Relaxed structures from a DFT study of anatase TiO2 with 1 Y for Ti and 1 P for Ti in 16 formula units; lowest arrangement found, stress-free

They can include metastable forms, forms that only their symmetry keeps from distorting, and reference structures, such as a clean host or a free molecule. Many lattices were held, and may come from another functional. Learned potentials proposed many of the starting structures, and made any amorphous part.

A crystal, started in the anatase structure (Ti14YPO32), relaxed in PBEsol with the lattice free:
{"group": "Pm", "cell": {"a": 7.71, "b": 7.405, "c": 9.804, "beta": 90.1}, "sites": [["O", "1a", 0.0052, 0, 0.4673], ["O", "1a", 0.2326, 0, 0.7093], ["O", "1a", 0.2411, 0, 0.3099], ["O", "1a", 0.5006, 0, 0.0311], ["O", "1a", 0.5042, 0, 0.4772], ["O", "1a", 0.7666, 0, 0.7061], ["O", "1a", 0.7703, 0, 0.3055], ["O", "1a", 0.9968, 0, 0.043], ["O", "1b", 0.01, 0.5, 0.4611], ["O", "1b", 0.2487, 0.5, 0.2967], ["O", "1b", 0.2515, 0.5, 0.7087], ["O", "1b", 0.4971, 0.5, 0.9753], ["O", "1b", 0.4993, 0.5, 0.4286], ["O", "1b", 0.7428, 0.5, 0.7052], ["O", "1b", 0.7717, 0.5, 0.3], ["O", "1b", 0.9958, 0.5, 0.0436], ["O", "2c", 0.0089, 0.2483, 0.2017], ["O", "2c", 0.246, 0.2456, 0.9509], ["O", "2c", 0.2601, 0.2528, 0.5483], ["O", "2c", 0.4943, 0.3186, 0.1999], ["O", "2c", 0.4997, 0.2338, 0.7847], ["O", "2c", 0.7513, 0.2544, 0.5434], ["O", "2c", 0.7521, 0.2474, 0.9501], ["O", "2c", 0.9985, 0.2591, 0.7921], ["P", "1b", 0.4501, 0.5, 0.2714], ["Ti", "1a", 0.0057, 0, 0.2579], ["Ti", "1a", 0.2697, 0, 0.5043], ["Ti", "1a", 0.7708, 0, 0.5025], ["Ti", "1b", 0.2428, 0.5, 0.5101], ["Ti", "1b", 0.7665, 0.5, 0.4915], ["Ti", "1b", 0.9921, 0.5, 0.2449], ["Ti", "2c", 0.2419, 0.2469, 0.755], ["Ti", "2c", 0.5015, 0.2567, 0.9755], ["Ti", "2c", 0.7508, 0.251, 0.7497], ["Ti", "2c", 0.9985, 0.2475, 0.9945], ["Y", "1a", 0.505, 0, 0.2478]]}

A crystal, started in the anatase structure (Ti14YPO32), relaxed in r2SCAN+rVV10 with the lattice free:
{"group": "Pm", "cell": {"a": 7.72, "b": 7.415, "c": 9.778, "beta": 90.17}, "sites": [["O", "1a", 0.0053, 0, 0.4678], ["O", "1a", 0.2319, 0, 0.7099], ["O", "1a", 0.2412, 0, 0.3096], ["O", "1a", 0.501, 0, 0.0305], ["O", "1a", 0.5043, 0, 0.4786], ["O", "1a", 0.7678, 0, 0.7066], ["O", "1a", 0.7707, 0, 0.3052], ["O", "1a", 0.9971, 0, 0.0422], ["O", "1b", 0.0096, 0.5, 0.4623], ["O", "1b", 0.2487, 0.5, 0.2959], ["O", "1b", 0.2532, 0.5, 0.7091], ["O", "1b", 0.4975, 0.5, 0.9735], ["O", "1b", 0.4991, 0.5, 0.4276], ["O", "1b", 0.7407, 0.5, 0.7056], ["O", "1b", 0.7726, 0.5, 0.2993], ["O", "1b", 0.9961, 0.5, 0.0431], ["O", "2c", 0.0095, 0.2483, 0.2024], ["O", "2c", 0.2463, 0.2458, 0.9514], ["O", "2c", 0.2597, 0.2528, 0.5476], ["O", "2c", 0.4934, 0.3202, 0.2001], ["O", "2c", 0.4997, 0.2324, 0.7845], ["O", "2c", 0.7512, 0.2545, 0.5427], ["O", "2c", 0.7523, 0.2476, 0.9506], ["O", "2c", 0.9985, 0.2604, 0.7917], ["P", "1b", 0.4483, 0.5, 0.2713], ["Ti", "1a", 0.006, 0, 0.2582], ["Ti", "1a", 0.2695, 0, 0.5046], ["Ti", "1a", 0.7706, 0, 0.5029], ["Ti", "1b", 0.2421, 0.5, 0.5105], ["Ti", "1b", 0.7652, 0.5, 0.4909], ["Ti", "1b", 0.9923, 0.5, 0.2447], ["Ti", "2c", 0.2421, 0.2468, 0.7549], ["Ti", "2c", 0.5019, 0.2571, 0.9761], ["Ti", "2c", 0.7506, 0.2512, 0.7496], ["Ti", "2c", 0.9988, 0.2475, 0.9947], ["Y", "1a", 0.5053, 0, 0.2479]]}

A crystal, started in the anatase structure (Ti14YPO32), relaxed in LDA with the lattice free:
{"group": "Pm", "cell": {"a": 7.628, "b": 7.359, "c": 9.706, "beta": 90.14}, "sites": [["O", "1a", 0.006, 0, 0.4677], ["O", "1a", 0.2307, 0, 0.7092], ["O", "1a", 0.2414, 0, 0.3092], ["O", "1a", 0.5009, 0, 0.03], ["O", "1a", 0.5052, 0, 0.4776], ["O", "1a", 0.767, 0, 0.707], ["O", "1a", 0.7705, 0, 0.3056], ["O", "1a", 0.9967, 0, 0.0437], ["O", "1b", 0.0092, 0.5, 0.4596], ["O", "1b", 0.2498, 0.5, 0.2956], ["O", "1b", 0.2518, 0.5, 0.7085], ["O", "1b", 0.4964, 0.5, 0.9755], ["O", "1b", 0.4996, 0.5, 0.4294], ["O", "1b", 0.7409, 0.5, 0.7046], ["O", "1b", 0.7682, 0.5, 0.2989], ["O", "1b", 0.9962, 0.5, 0.0434], ["O", "2c", 0.0089, 0.2488, 0.2023], ["O", "2c", 0.2464, 0.2449, 0.9518], ["O", "2c", 0.2609, 0.2528, 0.5477], ["O", "2c", 0.4955, 0.3173, 0.1988], ["O", "2c", 0.4994, 0.2337, 0.7842], ["O", "2c", 0.7513, 0.2542, 0.5434], ["O", "2c", 0.7522, 0.2475, 0.9509], ["O", "2c", 0.9985, 0.2605, 0.7919], ["P", "1b", 0.4527, 0.5, 0.2706], ["Ti", "1a", 0.0058, 0, 0.2573], ["Ti", "1a", 0.2664, 0, 0.5044], ["Ti", "1a", 0.7676, 0, 0.5031], ["Ti", "1b", 0.2432, 0.5, 0.5094], ["Ti", "1b", 0.7645, 0.5, 0.4922], ["Ti", "1b", 0.9912, 0.5, 0.2454], ["Ti", "2c", 0.2436, 0.247, 0.7545], ["Ti", "2c", 0.5015, 0.2565, 0.977], ["Ti", "2c", 0.7513, 0.2509, 0.7499], ["Ti", "2c", 0.999, 0.2479, 0.9951], ["Y", "1a", 0.5054, 0, 0.2474]]}
